compound	space group	method	V/N [A^3/atom]
orthorhombic ErFeC2	Amm2, orthorhombic	r²SCAN	11.9